First-principles data

α-cristobalite SiO2(101) slab with a surface concentration of 4.9 F atoms per nm², ligand transfer F* + SiF2Cl2 → Cl* + SiF3Cl, which hands Cl to a top Si atom (originally bonded to 3 O and 1 F), 1.63 nm² cell by transition-state theory on HSE06-D3(BJ)//r2SCAN+rVV10 (remark: r2SCAN+rVV10 missed its lab check on barriers) → log10 of the rate of crossing the barrier in s⁻¹ (from the gas at 1 Torr, per free site, 150 °C) -19.9, log10 of the rate of crossing the barrier in s⁻¹ (from the gas at 1 Torr, per free site, 250 °C) -16.1, log10 of the rate of crossing the barrier in s⁻¹ (from the gas at 1 Torr, per free site, 350 °C) -13.4, log10 of the rate constant of crossing the barrier in s⁻¹ (from the adsorbed state, 150 °C) -12.6, log10 of the rate constant of crossing the barrier in s⁻¹ (from the adsorbed state, 250 °C) -8.1, log10 of the rate constant of crossing the barrier in s⁻¹ (from the adsorbed state, 350 °C) -4.9